With r2SCAN+rVV10, we obtain for a single Mo adatom on Ru(0001) with Bi in a quarter of its top layer (remark: not checked against measurements; the adatom is metastable, as it's lower once it enters or rearranges the surface; the program warned about an electronic state; the slab's magnetism may be an artefact; the clean slab's structure differs between functionals; the added element's arrangement is assumed) an exchange diffusion barrier with a surface atom of 0.853 eV.
Calculations on interstitial H next to interstitial H in α-quartz SiO2 (P3221) (charge -1, spin 1/2, about C2 symmetry) with DD-PBE0 on HSE06 geometries (remark: this charge is never the stable one) yield a net spin magnetization summed over all H sites of 0.82 electrons, a net spin magnetization summed over all O sites of 0.13 electrons and a net spin magnetization summed over all Si sites of 0.05 electrons.
With r2SCAN, we obtain for a Zn atom (bonded to 4 O; 3.32 Å from the defect) at an O vacancy holding one H (charge +1; as H on metal; the missing O was bonded to 1 In and 3 Zn; nearest metals Zn at 1.9 Å, Zn at 2.0 Å, In at 2.0 Å, Zn at 2.8 Å and Zn at 3.3 Å) in amorphous InGaZnO4 (remark: such values missed their lab check; a learned potential made the glass; includes a lasting rearrangement of the glass) a ⁶⁷Zn quadrupolar coupling constant C_Q of 29.3 MHz and a quadrupolar asymmetry parameter ηQ of 0.87.
Calculations on the gas-phase dissociative electron attachment e⁻ + TaO(OH)3 → TaO(OH)2⁻ + OH with r2SCAN-D4//ωB97X-D3(BJ) (remark: not checked against measurements) yield a thermodynamic threshold (T = 0 K) of 4.47 eV.
Calculations on the loss of one H atom from adsorbed CH3C(CH)CH2 to the Al/Rh-terminated RhAl(110) surface, leaving CH3C(CH)CH* and H* with RPBE//rev-vdW-DF2 yield an Ea from the adsorbed reactant of 0.65 eV.
With scalar-relativistic CCSD(T), we obtain for an isolated pair of neutral Li and Ne atoms (lowest electronic state found, relative to the separate atoms) (remark: not checked against measurements) an E_int at R = 2 Å of 0.216 eV, an E_int at R = 2.2 Å of 0.169 eV, an E_int at R = 2.4 Å of 0.134 eV, an E_int at R = 2.6 Å of 0.104 eV and an E_int at R = 2.8 Å of 0.078 eV.
With rev-vdW-DF2//r2SCAN+rVV10, we obtain for the reaction SiH4(g) + Cl* → H* + SiH3Cl(g) (exchange with a surface group; the two bonds swap partners) at a surface Si atom on Cl-covered Si(001)-2×1, with one Ge atom just under the site (2.36 nm² cell) (remark: not checked against measurements) an activation barrier from the adsorbed state of 1.51 eV, an ETS relative to separated reactants of 1.38 eV and a reverse activation barrier measured from the adsorbed final state of 1.26 eV.
Calculations on SiHOC(CH3)(CHC(CH3)(O))(ads) on Rh(111) with rev-vdW-DF2 yield a shortest C–Rh bond length between adsorbate and surface of 2.11 Å, a shortest O–Rh bond length between adsorbate and surface of 2.15 Å, a shortest Si–Rh bond length between adsorbate and surface of 2.31 Å, a d_max(C-C) within the adsorbate of 1.51 Å, a max. C-O bond length (adsorbate) of 1.40 Å and an oxygen–silicon bond length in the adsorbate of 1.69 Å.
Calculations on Co-site Hf in fluorite-type cobalt disilicide (Fm-3m, #225) with PBEsol (remark: not checked against measurements) yield an algebraically smallest eigenvalue of Pij, the elastic dipole tensor (positive if the crystal expands) of 5.1 eV, a P2, elastic dipole tensor eigenvalue with P1 ≤ P2 ≤ P3 (positive for expansion) of 25.7 eV and a highest principal component of the elastic dipole tensor, P_max (positive for expansion of the host) of 25.7 eV.
Calculations on the displacement of 2 H2O from [Cd(H2O)7]²⁺ by F⁻ to yield [CdF(H2O)5]⁺ in water with PBE0-D3(BJ)/SMD//B3LYP-D4 with no outer waters (remark: the same calculation in ωB97M-V/SMD missed its lab check; the method's mean absolute error on like measurements is 8.8 log units) yield a log10 of the stability constant at 25 °C of 13.7.
With r2SCAN + one-dimensional multiphonon theory with HSE06 coupling, we obtain for N-site Si in wurtzite gallium nitride (P6_3mc, #186) (total magnetic moment 2 μB for q = +1 and 1 μB for q = 0) (remark: one charge is never the lowest (negative U); the same atoms are lower as another defect; the carrier changes its orbital on the way; from an extrapolated curve; other routes probably dominate; such values missed their lab check badly, and real capture can be far faster) a direct non-radiative multiphonon capture cross-section for electrons at 300 K, defect initially in charge state +1 of 2.1e-22 cm².
With r2SCAN+rVV10, we obtain for a shorted capacitor of tetragonal (P4mm) PbTiO3 (001) between Ir(001) electrodes (17 cation planes thick, ending in TiO2, fcc Ir strained to fit the film, abrupt single-domain model, planes counted from the interface that the polarization points away from) (remark: not checked against measurements) an out-of-plane component of the cation–anion relative polar displacement for cation layer 13 of 0.27 Å, an out-of-plane component of the cation–anion relative polar displacement for cation layer 14 of 0.33 Å, an out-of-plane component of the cation–anion relative polar displacement for cation layer 15 of 0.24 Å, an out-of-plane component of the cation–anion relative polar displacement for cation layer 16 of 0.25 Å and an out-of-plane component of the cation–anion relative polar displacement for cation layer 17 of 0.24 Å.
Calculations on a C interstitial in tetragonal barium titanate (P4mm, #99) with r2SCAN (remark: the perfect host is probably unstable at 0 K) yield a QTAIM charge of the C atom with the defect in the +4 charge state of 2.25 e, a QTAIM charge of the C atom with the defect in the +2 charge state of 1.34 e, a QTAIM charge of the C atom with the defect in the 0 charge state of 0.28 e, a QTAIM charge of the C atom with the defect in the -1 charge state of -0.17 e and a QTAIM charge of the C atom with the defect in the -2 charge state of -0.22 e.
With HSE06 on r2SCAN geometries, we obtain for an In atom (bonded to 5 O; 2.90 Å from the defect) at interstitial H (charge +1; as a hydroxyl; nearest metals In at 2.7 Å, In at 2.7 Å, In at 2.7 Å, In at 2.8 Å and In at 2.9 Å) in amorphous In2O3 (remark: such values missed their lab check, which had only other elements; a learned potential made the glass) a QCC C_Q for In-115 of -94 MHz.
With HSE06, we obtain for interstitial H near the interface of pseudomorphic Si on Si0.75Ge0.25(001) (8.2 Å into the Si0.75Ge0.25 from interface 1, bonded to 2 Si at charge +1, bonded to 1 Si at charge -1, Fermi level at the VBM of Si0.75Ge0.25, against H2 molecules) (remark: one site in one model; not checked against measurements) a ΔHf (q = +1) of 1.00 eV, a ΔHf (q = 0) of 1.76 eV and a ΔHf (q = -1) of 2.05 eV.
With r2SCAN+rVV10, we obtain for SrTiO3 with the perovskite structure ((110) film clamped to the lattice of CaRuO3, space group Imm2, pseudocubic axes a ≤ b) (remark: not checked against measurements) a lattice constant a of 3.884 Å, a b-axis length of 3.885 Å, a length of lattice vector c of 3.816 Å, a volume per f.u. of 57.56 Å3, a mean angle subtended at a shared anion by adjacent octahedral cations of 170.2 deg and a maximum angular distortion of the unit cell from 90° of 2.0 deg.
Calculations on the reaction Cu(dmap)2* → Cu(dmap)* + dmap* on Al-terminated θ-CuAl2(001) precovered with 5.5 CH3 per nm² (1.83 nm² cell, dmap: 1-dimethylamino-2-propoxide) with harmonic transition-state theory on rev-vdW-DF2 (remark: this method missed its lab check on clean surfaces' barriers; the surface itself rearranges; the layer rearranges into a higher form than its reference, and a lower one may exist; may be too fast, as any rise to the separated fragments isn't counted) yield a 200 °C forward rate constant, log10(k/s⁻¹) of 10.6, a 300 °C forward rate constant, log10(k/s⁻¹) of 11.0, a 400 °C forward rate constant, log10(k/s⁻¹) of 11.2 and a base-10 logarithm of the reaction probability per incident gas molecule at 300 °C, if not blocked by the layer of 0.0.
Calculations on O-site As in wurtzite zinc oxide with r2SCAN with HSE06 band edges (remark: such peaks were too low in GaN; this method missed its lab check on levels) yield a free-to-bound emission peak (radiative hole capture, initial q = -1) of 1.48 eV.
Calculations on SiH4* dissociation to SiH3* + H* over Ti-precovered (17.6 nm⁻²), Si-terminated C54-TiSi2(111) (lateral cell area: 1.36 nm²) with harmonic transition-state theory on r2SCAN+rVV10//rev-vdW-DF2 (remark: the same calculation in rev-vdW-DF2 missed its lab check on clean surfaces' barriers; may include the slab's own magnetism; an adsorbed state may be short-lived; it may split as it lands; the program warned about an electronic state; the saddle is mainly another motion than the bond's breaking) yield a 200 °C forward rate constant, log10(k/s⁻¹) of 12.0, a 300 °C forward rate constant, log10(k/s⁻¹) of 12.0 and a 400 °C forward rate constant, log10(k/s⁻¹) of 12.0.
Calculations on Cl substituting for Si at the coincidence interface of Si-terminated NiSi2(111) with Ti-terminated TiN(111) (solute substitution for Si at a distance of 1.0 Å from the interface plane, one solute per 0.88 nm², 7:12 surface-cell coincidence, 10.9° rotation, strain on TiN -2.8% and -2.8%) with r2SCAN (remark: not checked against measurements; an idealized interface, with no sites tried inside the TiN) yield a bulk-to-segregation-site energy difference for the solute, substitutional in bulk NiSi2 as reference (negative = exothermic segregation) of -0.69 eV.
With rev-vdW-DF2 on r2SCAN+rVV10 geometries, we obtain for the reaction Si-O + HF → Si-F + H-O of one molecule with one Si-O bond in Al2SiO5 (amorphous) (at one 1.72 Å bond of the attacked SiO5 unit, selected for low transition-state energy, the leaving O bound to 1 Si and 2 Al at 98° and 132° from the bond) (remark: the same calculation in r2SCAN+rVV10 missed its lab check on reaction energies; a learned potential made the glass; the search is unsure in glasses with a metal; the molecule splits at another bond first) a ΔE_rxn (vs. free molecule + empty glass, negative = favourable) of -0.34 eV.
With r2SCAN on HSE06 geometries, we obtain for Si on Al's site in wurtzite AlN (P63mc) (charge 0, spin 1/2, about Cs symmetry, nucleus: Si with 4 N at 1.80 to 1.89 Å, part of the defect and with the most spin) (remark: this charge is never the stable one; the isotropic part lacks core polarization) an isotropic hyperfine constant a(²⁹Si) of -120 MHz and an anisotropic ²⁹Si hyperfine constant b (A∥ = a + 2b) of -20.7 MHz.
Calculations on one Kr atom in Si46N32C26H28 model of a-SiCN:H at 21 at% H (lowest-energy interstitial site of one cell, centre 2.22 Å from the nearest pristine host atom, shortest contact with the host Kr···H 2.28 Å, static configuration) with r2SCAN+rVV10 (remark: the glass is a bond-switching model) yield a QTAIM charge of Kr of 0.00 e, a maximum host-atom displacement of 0.29 Å and a glass deformation energy E_def of 0.10 eV.
With ωB97X-D3(BJ), we obtain for the gas-phase insertion pathway from TiCl4 + SiF2 to Ti(SiClF2)Cl3 a ΔrS(298 K, 1 bar) of -147.8 J/(mol K) and a ZPE contribution to the enthalpy of reaction of 6.5 kJ mol⁻¹.